Computed values

HSE06+D3(BJ) gives a neutral missing titanium atom (site 2 of 2) in trigonal TiSnS₄ (space group No. 156) (36-atom supercell) a theoretical max. energy gap near E_F of 1.286 eV and a theoretical ε(lowest unoccupied) − ε(highest occupied) of 1.286 eV.
HSE06 hybrid DFT gives scandium replacing copper in 3R-YCuO₂ (on 1 of 7 sublattice sites) a theoretical max. energy gap near E_F of 2.035 eV and a theoretical ε(lowest unoccupied) − ε(highest occupied) of 1.340 eV. As measured, undoped YCuO2 (phase not stated) has an optical gap of 3.5 eV.
rev-vdW-DF2 gives La4Y2O9 (space group P1) a theoretical max. energy gap near E_F of 3.827 eV and a theoretical ε(lowest unoccupied) − ε(highest occupied) of 3.827 eV.
HSE06 hybrid DFT gives phosphorus replacing selenium (next to 2 Cd and 2 Zn) in monoclinic Cd₂Zn₃Se₂Te₃ (space group No. 8) (on 1 of 6 sublattice sites) a theoretical max. energy gap near E_F of 1.751 eV and a theoretical ε(lowest unoccupied) − ε(highest occupied) of 0.000 eV.